First-principles data

1. bixbyite indium oxide (space group Ia-3), nitrogen–fluorine defect pair (N_O–F_O), lowest-energy configuration for each charge state: HSE06 hybrid DFT (remark: the pair may not be bound; the supercell may bias an open shell's anisotropy; its two charges lie on unlike sites or axes; not checked against measurements) (+2/+1) charge transition level above the VBM at -1.5% hydrostatic volume change 1.308 eV, (+2/+1) charge transition level above the VBM at +1.5% hydrostatic volume change 1.328 eV, (+2/+1) charge transition level above the VBM at +1% strain under uniaxial stress along [110], most favorable defect orientation 1.333 eV
2. wurtzite aluminum nitride, silicon–oxygen defect pair (Si_Al–O_N), lowest-energy configuration for each charge state: HSE06 hybrid DFT (remark: the pair may not be bound; its two charges lie on unlike sites or axes; not checked against measurements) (+2/0) charge transition level above the VBM at -1.5% hydrostatic volume change 3.863 eV, (+2/0) charge transition level above the VBM at +1.5% hydrostatic volume change 3.761 eV, (+2/0) charge transition level above the VBM at -2% biaxial strain in the (001) plane 4.064 eV, (+2/0) charge transition level above the VBM at +2% biaxial strain in the (001) plane 3.509 eV, (+2/0) charge transition level above the VBM at -1% strain under uniaxial stress along [100], most favorable defect orientation 3.836 eV, (+2/0) charge transition level above the VBM at +1% strain under uniaxial stress along [100], most favorable defect orientation 3.738 eV
3. cubic yttrium oxide, hydrogen interstitial defect, lowest-energy configuration for each charge state: HSE06 hybrid DFT (remark: not checked against measurements) (+1/-1) charge transition level above the VBM at -1.5% hydrostatic volume change 3.497 eV, (+1/-1) charge transition level above the VBM at +1.5% hydrostatic volume change 3.484 eV, (+1/-1) transition level above the valence band maximum under -2% biaxial (001) in-plane strain, for the lowest-energy orientation 3.523 eV, (+1/-1) transition level above the valence band maximum under +2% biaxial (001) in-plane strain, for the lowest-energy orientation 3.457 eV, (+1/-1) charge transition level above the VBM at -1% strain under uniaxial stress along [110], most favorable defect orientation 3.497 eV, (+1/-1) charge transition level above the VBM at +1% strain under uniaxial stress along [110], most favorable defect orientation 3.487 eV
4. alpha-quartz SiO2 (space group P3221), Re on Si's site, in its lowest form at each charge: HSE06 hybrid DFT (remark: the supercell may bias an open shell's anisotropy; not checked against measurements) (+1/0) charge transition level above the VBM at -1.5% hydrostatic volume change 3.829 eV, (+1/0) charge transition level above the VBM at +1.5% hydrostatic volume change 3.784 eV, (+1/0) charge transition level above the VBM at -2% biaxial strain in the (001) plane 3.819 eV, (+1/0) charge transition level above the VBM at +2% biaxial strain in the (001) plane 3.810 eV, (+1/0) charge transition level above the VBM at -1% strain under uniaxial stress along [100], most favorable defect orientation 3.806 eV, (+1/0) charge transition level above the VBM at +1% strain under uniaxial stress along [100], most favorable defect orientation 3.779 eV
5. 4H-silicon carbide, boron interstitial defect, lowest-energy configuration for each charge state: HSE06 hybrid DFT (remark: not checked against measurements) (+2/+1) charge transition level above the VBM at -1.5% hydrostatic volume change 1.434 eV, (+2/+1) charge transition level above the VBM at +1.5% hydrostatic volume change 1.440 eV, (+2/+1) charge transition level above the VBM at -2% biaxial strain in the (001) plane 1.297 eV, (+2/+1) charge transition level above the VBM at +2% biaxial strain in the (001) plane 1.373 eV, CTL (+2/+1) referenced to the valence band edge at -1% strain, uniaxial loading along [100] 1.359 eV, CTL (+2/+1) referenced to the valence band edge at +1% strain, uniaxial loading along [100] 1.408 eV
6. wurtzite GaN (space group P63mc), interstitial Ru, in its lowest form at each charge: HSE06 hybrid DFT (remark: the spin is unsure; not checked against measurements) (+2/0) charge transition level above the VBM at -1.5% hydrostatic volume change 2.648 eV, (+2/0) charge transition level above the VBM at +1.5% hydrostatic volume change 2.499 eV, (+2/0) charge transition level above the VBM at -2% biaxial strain in the (001) plane 2.490 eV, (+2/0) charge transition level above the VBM at +2% biaxial strain in the (001) plane 2.490 eV, (+2/0) charge transition level above the VBM at -1% strain under uniaxial stress along [100], most favorable defect orientation 2.518 eV, (+2/0) charge transition level above the VBM at +1% strain under uniaxial stress along [100], most favorable defect orientation 2.542 eV
7. HfO2 (space group Pca21), Ta on Hf's site, in its lowest form at each charge: HSE06 hybrid DFT (remark: the supercell may bias an open shell's anisotropy; not checked against measurements) (+1/0) charge transition level above the VBM at -1.5% hydrostatic volume change 4.708 eV, (+1/0) charge transition level above the VBM at +1.5% hydrostatic volume change 4.647 eV, (+1/0) charge transition level above the VBM at -2% biaxial strain in the (001) plane 4.682 eV, (+1/0) charge transition level above the VBM at +2% biaxial strain in the (001) plane 4.663 eV, CTL (+1/0) referenced to the valence band edge at -1% strain, uniaxial loading along [100] 4.635 eV, CTL (+1/0) referenced to the valence band edge at +1% strain, uniaxial loading along [100] 4.694 eV
8. zinc-blende gallium arsenide (space group F-43m), oxygen–arsenic defect pair (O_As–As_Ga), lowest-energy configuration for each charge state: HSE06 hybrid DFT (+1/-1) charge transition level above the VBM at -1.5% hydrostatic volume change 1.229 eV, (+1/-1) transition level above the valence band maximum under -2% biaxial (001) in-plane strain, for the lowest-energy orientation 1.031 eV, (+1/-1) charge transition level above the VBM at -1% strain under uniaxial stress along [110], most favorable defect orientation 1.146 eV, (+1/-1) charge transition level above the VBM at +1% strain under uniaxial stress along [110], most favorable defect orientation 1.189 eV
9. diamond cubic silicon, substitutional iron, lowest-energy configuration for each charge state: HSE06 hybrid DFT (remark: the spin is unsure) (+1/0) charge transition level above the VBM at -1.5% hydrostatic volume change 0.107 eV, (+1/0) charge transition level above the VBM at +1.5% hydrostatic volume change 0.100 eV, (+1/0) transition level above the valence band maximum under -2% biaxial (001) in-plane strain, for the lowest-energy orientation 0.126 eV, (+1/0) charge transition level above the VBM at -1% strain under uniaxial stress along [110], most favorable defect orientation 0.005 eV, (+1/0) charge transition level above the VBM at +1% strain under uniaxial stress along [110], most favorable defect orientation 0.093 eV
10. rutile germanium dioxide (space group P42/mnm), vacancy–arsenic defect pair (V_Ge–As_Ge), lowest-energy configuration for each charge state: HSE06 hybrid DFT (remark: the supercell may bias an open shell's anisotropy; not checked against measurements) (-2/-3) charge transition level above the VBM at -1.5% hydrostatic volume change 1.794 eV, (-2/-3) charge transition level above the VBM at +1.5% hydrostatic volume change 1.729 eV, (-2/-3) charge transition level above the VBM at -2% biaxial strain in the (001) plane 1.827 eV, (-2/-3) charge transition level above the VBM at +2% biaxial strain in the (001) plane 1.704 eV, (-2/-3) charge transition level above the VBM at -1% strain under uniaxial stress along [100], most favorable defect orientation 1.788 eV, (-2/-3) charge transition level above the VBM at +1% strain under uniaxial stress along [100], most favorable defect orientation 1.769 eV
11. m-zirconia, sulfur substituting for oxygen, lowest-energy configuration for each charge state: HSE06 hybrid DFT (remark: the supercell may bias an open shell's anisotropy; not checked against measurements) (0/-1) charge transition level above the VBM at -1.5% hydrostatic volume change 5.157 eV, (0/-1) charge transition level above the VBM at +1.5% hydrostatic volume change 5.070 eV, (0/-1) charge transition level above the VBM at -2% biaxial strain in the (001) plane 5.215 eV, (0/-1) charge transition level above the VBM at +2% biaxial strain in the (001) plane 5.039 eV, CTL (0/-1) referenced to the valence band edge at -1% strain, uniaxial loading along [100] 5.157 eV, CTL (0/-1) referenced to the valence band edge at +1% strain, uniaxial loading along [100] 5.055 eV
12. rutile tin dioxide (space group P42/mnm), manganese substituting for tin, lowest-energy configuration for each charge state: HSE06 hybrid DFT (remark: the supercell may bias an open shell's anisotropy; a doubtful electronic state; not checked against measurements) (0/-1) charge transition level above the VBM at -1.5% hydrostatic volume change 2.540 eV, (0/-1) charge transition level above the VBM at +1.5% hydrostatic volume change 2.271 eV, (0/-1) charge transition level above the VBM at -2% biaxial strain in the (001) plane 2.527 eV, (0/-1) charge transition level above the VBM at +2% biaxial strain in the (001) plane 2.096 eV, CTL (0/-1) referenced to the valence band edge at -1% strain, uniaxial loading along [100] 2.441 eV, CTL (0/-1) referenced to the valence band edge at +1% strain, uniaxial loading along [100] 2.386 eV
13. CuAu-I ordered GaInAs2 (space group P-4m2), indium monovacancy, ordered alloy, lowest-energy configuration for each charge state: HSE06 hybrid DFT (remark: not checked against measurements) (-1/-2) charge transition level above the VBM at -1.5% hydrostatic volume change 0.463 eV, (-1/-2) charge transition level above the VBM at +1.5% hydrostatic volume change 0.460 eV, (-1/-2) charge transition level above the VBM at -2% biaxial strain in the (001) plane 0.490 eV, Fermi level above EV at which the stable charge state changes between -1 and -2, for the lowest-energy defect orientation at -1% strain under uniaxial stress along [100], indexed on the tetragonal cell 0.384 eV, Fermi level above EV at which the stable charge state changes between -1 and -2, for the lowest-energy defect orientation at +1% strain under uniaxial stress along [100], indexed on the tetragonal cell 0.383 eV
14. hexagonal lanthanum oxide, antimony substituting for lanthanum, lowest-energy configuration for each charge state: HSE06 hybrid DFT (remark: not checked against measurements) (0/-2) charge transition level above the VBM at -1.5% hydrostatic volume change 4.148 eV, (0/-2) charge transition level above the VBM at +1.5% hydrostatic volume change 3.925 eV, (0/-2) charge transition level above the VBM at -2% biaxial strain in the (001) plane 4.258 eV, (0/-2) charge transition level above the VBM at +2% biaxial strain in the (001) plane 3.677 eV, (0/-2) charge transition level above the VBM at -1% strain under uniaxial stress along [100], most favorable defect orientation 4.010 eV, (0/-2) charge transition level above the VBM at +1% strain under uniaxial stress along [100], most favorable defect orientation 3.967 eV
15. InGaZnO4 (space group P2/m), Al on Zn's site next to Li on Zn's site, with its cations ordered, in its lowest form at each charge: HSE06 hybrid DFT (remark: the supercell may bias an open shell's anisotropy; not checked against measurements) (+1/0) charge transition level above the VBM at -1.5% hydrostatic volume change 0.203 eV, (+1/0) charge transition level above the VBM at +1.5% hydrostatic volume change 0.339 eV, (+1/0) charge transition level above the VBM at -2% biaxial strain in the (001) plane 0.422 eV, (+1/0) charge transition level above the VBM at +2% biaxial strain in the (001) plane 0.124 eV, CTL (+1/0) referenced to the valence band edge at -1% strain, uniaxial loading along [100] 0.280 eV, CTL (+1/0) referenced to the valence band edge at +1% strain, uniaxial loading along [100] 0.266 eV
16. α-alumina, vacancy–silicon defect pair (V_O–Si_Al), lowest-energy configuration for each charge state: HSE06 hybrid DFT (remark: the supercell may bias an open shell's anisotropy; not checked against measurements) (-1/-2) charge transition level above the VBM at -1.5% hydrostatic volume change 7.040 eV, (-1/-2) charge transition level above the VBM at +1.5% hydrostatic volume change 6.788 eV, (-1/-2) charge transition level above the VBM at -2% biaxial strain in the (001) plane 7.314 eV, (-1/-2) charge transition level above the VBM at +2% biaxial strain in the (001) plane 6.343 eV, (-1/-2) charge transition level above the VBM at -1% strain under uniaxial stress along [100], most favorable defect orientation 6.994 eV, (-1/-2) charge transition level above the VBM at +1% strain under uniaxial stress along [100], most favorable defect orientation 6.872 eV